Calculated properties

With LAK on r²SCAN geometries, we obtain for a Zn atom (bonded to 4 O; 2.02 Å from the defect) at an O vacancy (charge +2; the missing O was bonded to 1 In and 2 Zn; nearest metals Zn at 2.0 Å, Zn at 2.4 Å, In at 2.7 Å, Ga at 3.1 Å and Ga at 3.5 Å) in amorphous oxide with a metal composition of In:Ga:Zn = 1:1:2 (remark: such values missed their lab check; a learned potential made the glass) an electric quadrupole interaction constant C_Q(⁶⁷Zn) of 22.4 MHz.
Calculations on the product-side complex on the gas-phase ligand-exchange pathway from MoOCl4 + In(CH3)3 to MoO(CH3)Cl3 + In(CH3)2Cl (singlet spin state) with PBE0-D3(BJ)//ωB97X-D3(BJ) (remark: not checked against measurements) yield a ΔH(298 K) relative to separated reactants of -143.8 kJ/mol.
Calculations on an O atom (bonded to 2 Ga and 1 Zn; 2.59 Å from the defect) at an O vacancy (charge 0; the missing O was bonded to 3 Ga and 1 Zn; nearest metals Ga at 1.4 Å, Ga at 1.8 Å, Ga at 2.4 Å, Zn at 2.5 Å and Ga at 3.7 Å) in amorphous In-Ga-Zn oxide (In:Ga:Zn = 1:4:1) with DFT (r2SCAN) (remark: not checked against measurements; a learned potential made the glass; with the core hole its sign may differ) yield an initial-state O 1s core-level shift (CLS) from the mean O binding energy in the defect-free film of 0.15 eV and an initial-state ΔBE(O 1s) vs. the same atom without the defect of 0.24 eV.
Calculations on the (10-10) surface of GaN, capped with one OH per top-layer Ga and one H per top-layer N, after uptake of 1.0 HF per nm² (0.99 nm² surface cell) with r²SCAN+rVV10 (remark: a rebuilt layer, which a real surface needn't reach; from a provisional projection) yield an ICOHP(F-Ga), mean for added F bonded to 1 Ga of -6.87 eV and a ⟨ICOBI⟩(F–Ga), added F, CN_Ga = 1 of 0.62.
Calculations on the reaction Al(CH3)2Cl* → Al(CH3)Cl* + CH3* on Al/Sc-terminated Al3Sc(111) precovered with 3.0 (Cp) per nm² (2.03 nm² cell) with rev-vdW-DF2 (remark: this method missed its lab check on clean surfaces' barriers; the surface itself rearranges; may include a further rebuilding of the surface) yield a barrier height from the adsorbed reactant to the transition state of 0.86 eV.
With HSE06 on r²SCAN geometries, we obtain for a Zn atom (bonded to 4 O; 2.95 Å from the defect) at interstitial H (charge -1; as H on metal; nearest metals Zn at 1.6 Å, Ga at 2.6 Å, Zn at 2.7 Å, Zn at 3.0 Å and Ga at 3.0 Å) in Ga-Zn-O in the amorphous phase (Ga:Zn at. ratio 1:5) (remark: such values missed their lab check; a learned potential made the glass; usually not the lowest form at this charge; includes a lasting rearrangement of the glass) an electric quadrupole interaction constant C_Q(⁶⁷Zn) of -18.1 MHz.
With r²SCAN on HSE06 geometries, we obtain for the (P_Si–Be_Si) defect complex in 4H-SiC (space group P63mc) (4H polytype, charge 0, spin 1/2, on the hexagonal site of Si and the quasi-cubic site of Si, about C1 symmetry, nucleus: Si with 4 C at 1.86 to 1.90 Å, 1.86 Å from the atom with the most spin, the 2nd highest in isotropic coupling's size of 3 such) a site spin magnetisation (Voronoi-cell integration) of 0.004 electrons.
Calculations on an N atom (bonded to 2 C and Ta, and to Ti of the surface; one of 3 alike) of intact adsorbed Ta(NMe2)5 on TiN(100) (clean surface) (coverage 0.86 × 10¹⁴ cm⁻²) with PBEsol ΔSCF on r²SCAN+rVV10 geometries (remark: not checked against measurements) yield a core-level N 1s binding-energy shift (relative to N bonded to 2 C and Ta in gaseous Ta(NMe2)5, a mean over 5 such atoms, after adding the adsorbate-free surface's work function) of -1.17 eV.
With harmonic transition-state theory on r²SCAN+rVV10//rev-vdW-DF2, we obtain for *AlI2 + *NiCl2 → *AlClI2 + *NiCl on Al-terminated NiAl(100) (remark: the same calculation in rev-vdW-DF2 missed its lab check on barriers; a lower minimum than the products' lies just after the saddle) a base-10 logarithm of the per-site reverse rate constant in s⁻¹ at 300 °C and unit coverages of 9.4.
Calculations on P migration toward the interior of iridium at its stepped (211) surface (P coverage 1.4 atoms/nm², from the most stable surface site to the most stable subsurface site up to 2.15 Å deep) with r²SCAN+rVV10 on rescaled rev-vdW-DF2 geometries (remark: not checked against measurements; the saddle leads to a state with a displaced host atom) yield a ZPE-uncorrected overall barrier of 2.86 eV.
Calculations on the band of the Si-C stretch of CH3 bonded to Si (one mode per cell) at the reacting site after the step SiH3CH3(g) → SiH3* + CH3* (at two bonded surface atoms (bare Si and bare Si)) on otherwise hydrogen-covered silicon (110) face (cell area 1.3 nm²) with r²SCAN+rVV10 (remark: not checked against measurements; the product may have lower forms) yield an IR band intensity per simulation cell (electric field along the surface normal) of 0.9 km/mol.
With rev-vdW-DF2, we obtain for H2(ads) → 2 H(ads) on Rh(100) (remark: not checked against measurements) a reaction energy for separately adsorbed reactants and products of -0.99 eV.
Calculations on an O vacancy in amorphous In-Sn-Zn oxide (In:Sn:Zn = 3:1:2) (mean over sites) with DD-PBE0 + transition-state theory with r²SCAN prefactors (remark: a learned potential made the glass; not checked against measurements; leaves out hops that are too fast for the theory, which lowers the mean) yield a log10 rate constant (s⁻¹) at 250 °C for the lowest-barrier vacancy migration step, q = +2 of 6.6 and a log10 rate constant (s⁻¹) at 400 °C for the lowest-barrier vacancy migration step, q = +2 of 8.0.
With G0W0@ωB97X-D3(BJ)//ωB97X-D3(BJ), we obtain for gaseous GaCl2(hfac) (name: dichloro(hexafluoroacetylacetonato)gallium) an electron binding energy of occupied level 1, numbered downward from the highest with degenerate levels taken together of 11.0 eV.
With rev-vdW-DF2, we obtain for RhCl(CO)2 adsorbate on RhSi(011) in the MnP structure type (axis setting b < a < c), Si-terminated and precovered with 12.6 H atoms per nm² (surface cell area 1.58 nm²) (remark: this method missed its lab check on clean surfaces; the layer rearranges into a higher form than its reference, and a lower one may exist; it may split as it lands) an adsorption energy E_ads (negative = bound) of -2.40 eV and a ΔE_ads relative to the clean surface (positive = weaker adsorption) of 1.12 eV.
With hybrid DFT (HSE06), we obtain for the point defect Br_O in tetragonal perovskite BaTiO3 (Wyckoff 1b site, 2-fold coordinated by Ti, mean neighbour distance 2.05 Å) (remark: the perfect host is probably unstable at 0 K; this method missed its lab check on levels) an emission linewidth at 300 K for hole capture by the 0 charge state of 0.60 eV.